First-principles data

Crystal, Symmetry, Functional, Misfit strain for the best simple symmetry-preserving match to hexagonal BN(0001) [%]
Al2Fe6H, "Fm-3m, no. 225", r2SCAN, 3.7